{"formula": "tetragonal KrF2", "sg": "P42/mnm, tetragonal", "case": "under an applied pressure of 4 GPa", "xc": "r2SCAN+D4", "relative enthalpy ΔH vs. the I4/mmm polymorph [meV per atom]": 50.37}